First-principles data

An O atom (of a hydroxyl; neighbours In at 2.22 Å (which has 6 O), In at 2.26 Å (6 O), Zn at 2.29 Å (5 O); H at 0.973 Å; 0.97 Å from the defect) at interstitial H (charge +1; as a hydroxyl; nearest metals Zn at 2.3 Å, Zn at 2.5 Å, In at 2.7 Å, In at 2.7 Å and In at 2.7 Å) in amorphous indium-zinc oxide (1:2 In:Zn) was studied in HSE06 ΔSCF on r2SCAN geometries (remark: a learned potential made the glass; without the cell's charged background, about 0.2 eV higher per unit of positive charge), where its core-level O 1s binding-energy shift (relative to its element's mean in the defect-free film) equals 1.42 eV. An O atom (bonded to 2 In and 2 Zn; 2.76 Å from the defect) at an O vacancy holding two H (charge +2; as one H on metal and a hydroxyl; the missing O was bonded to 1 In and 3 Zn; nearest metals In at 1.9 Å, Zn at 2.2 Å, Zn at 2.2 Å, Zn at 2.3 Å and In at 3.3 Å) in amorphous In-Zn oxide (In:Zn = 1:3) was studied in LAK on r2SCAN geometries (remark: such values missed their lab check; a learned potential made the glass), where its quadrupole coupling C_Q of ¹⁷O equals -2.19 MHz. Within rev-vdW-DF2, CH3CH2CH2CH2 adsorbed on Al/Cu-terminated η2-CuAl(001) (axes b < c < a) is found to have a shortest bond from adsorbate C to surface Al of 2.01 Å and a longest C-C bond length within the adsorbate of 1.53 Å. a Si dangling bond back-bonded to two O and one Ge near the SiO2/Ge(001) interface (1.1 Å into the amorphous SiO2 from interface 2, total charge 0, reaction: Si• + HCl → Si-Cl + H) was studied in HISS (remark: one path at one site in one model; the products have a lower arrangement; not checked against measurements), where its energy of the final state relative to the neutral dangling bond alone and HCl in the gas equals 0.64 eV. Within hybrid DFT (HSE06), argon in an interstitial position (Ar_i) in rhombohedral AlLaO3 (remark: the carriers may be the host's own; r2SCAN misplaces the host's 4f levels; a lower state may be missing; the host's gap may be too narrow; this method missed its lab check) is found to have a transition level above valence band (+2/0) of 2.41 eV and a transition level below conduction band (+2/0) of 3.07 eV. Within r2SCAN+rVV10//rev-vdW-DF2, the reaction Si2H6* → SiH3SiH2* + H* on Si-terminated PtSi(011) (axes b < a < c) precovered with 5.1 F per nm² (1.58 nm² cell) (remark: the same calculation in rev-vdW-DF2 missed its lab check on clean surfaces' barriers) is found to have a reverse activation barrier from the separately adsorbed products of 0.38 eV. Within rev-vdW-DF2, the band of the Si-O stretch of OH bonded to Si (mixed with the motion of the slab's own bonds; bend of OH bonded to Si; the higher in wavenumber of 2 such; 5 modes per cell) at the reacting site after the step O-H* + HfCp2Cl2 → O-Hf(C5H5)2Cl* + HCl on α-cristobalite SiO2(101) with a single-silanol density of 4.9 nm⁻² (1.6 nm² cell) (remark: such values missed their lab check in r2SCAN+rVV10; the product may have lower forms) is found to have a harmonic wavenumber (intensity-weighted mean) of 941 cm-1. Ruthenium in an interstitial position (Ru_i) in 4H-SiC (net spin 0 μB at charge 0 and 1 μB at charge -1) was studied in DFT (r2SCAN) (remark: one charge is never the lowest (negative U); such barriers missed their lab check, and real ones can be far lower), where its Marcus capture barrier (electron capture at charge 0) equals 0.03 eV and its Marcus capture barrier (hole capture at charge -1) equals 0.53 eV. Within DD-PBE0 on HSE06 geometries, a carbon substitutional on nitrogen next to a carbon substitutional on nitrogen (CN–CN) in sinoite (Si2N2O) (charge -1, spin 1/2, about C1 symmetry, nucleus: Si with 1 O at 1.64 Å, 2 N at 1.72 to 1.73 Å and 1 C at 1.79 Å, 1.79 Å from the atom with the most spin) is found to have a net spin on the atom (in its Voronoi cell) of 0.020 electrons. An In atom (bonded to 4 O at 2.03 to 2.10 Å) in amorphous 5:1:6 indium-gallium-zinc oxide (defect-free, quenched sample 5) was studied in r2SCAN with semicore states (remark: such values missed their lab check, which had only other elements; a learned potential made the glass), where its quadrupole coupling C_Q of ¹¹⁵In equals -207 MHz. Within binary-encounter-Bethe (BEB) theory on G0W0 levels//ωB97X-D3(BJ), gaseous GaMe2(NMe3) (name: dimethyl(trimethylamine)gallium) (remark: not checked against measurements) is found to have an electron energy at the peak of the ionization cross section of 72 eV. Within harmonic transition-state theory on rev-vdW-DF2, the reaction MoO2Br2* → MoO2Br* + Br* on Mo(321) precovered with 12.6 NH per nm² (1.11 nm² cell) (remark: this method missed its lab check on clean surfaces' barriers; may be too fast, as any rise to the separated fragments isn't counted) is found to have a log10 of the reaction probability per collision from the gas (300 °C, if the layer doesn't block it) of 0.0.